Simulation summary

Crystal  Symmetry  experimental value  Functional  Energy of formation [eV per atom]
CMo  Pm-3m  CMo (phase not stated): formation enthalpy = -2 kcal/mol (298 K)  r²SCAN  0.7